DFT results

Ca2Al2Te2S3 (P-3m1, #164) by r2SCAN → shear modulus G 15 GPa, elastic modulus (E) 36 GPa
NaSCN (sodium rhodanide) (Pnma, #62) by r2SCAN → shear modulus G 8 GPa, elastic modulus (E) 21 GPa
Mn2RhTe6 (P-31m, #162) by r2SCAN → shear modulus G 13 GPa, elastic modulus (E) 34 GPa
CoAl5 (I4/mcm, #140) by PBEsol → shear modulus G 51 GPa, elastic modulus (E) 132 GPa
Sc3Zr5N8 (R-3m, #166) by r2SCAN → shear modulus G 174 GPa, elastic modulus (E) 421 GPa
BiIn28Ga3O48 (P-1, #2) by r2SCAN → shear modulus G 65 GPa, elastic modulus (E) 173 GPa
Sr3InO (Pm-3m, #221) by r2SCAN → shear modulus G 27 GPa, elastic modulus (E) 68 GPa
Fe3Ir2 (I4/mmm, #139) by r2SCAN → shear modulus G 108 GPa, elastic modulus (E) 279 GPa
Ba2SiS4 (barium orthothiosilicate) (P21/m, #11) by r2SCAN+rVV10 → shear modulus G 20 GPa, elastic modulus (E) 50 GPa
Ag16PdSn7Te16Se8 (Pm, #6) by r2SCAN+rVV10 → shear modulus G 10 GPa, elastic modulus (E) 29 GPa
Li2ZnSiS4 (Pc, #7) by r2SCAN+rVV10 → shear modulus G 23 GPa, elastic modulus (E) 60 GPa
ThCr2Si2-type BaZn2As2 by r2SCAN → shear modulus G 28 GPa, elastic modulus (E) 71 GPa